Computed values

With r²SCAN, we obtain for CoNdSi (space group I41md) (remark: 4f moments left out) a net magnetic moment μ of 0.0 μB per atom.
Calculations on Zr3CsF13 (space group P63mc) with r²SCAN yield a formation energy from the elements of -3.9 eV/atom.